SrSn3S4 in #6 by BSE on r2SCAN -> linear dichroism of the S K edge 0.34 Mb, depth of the S K edge's first peak under the conduction band by the Bethe-Salpeter equation -0.5 eV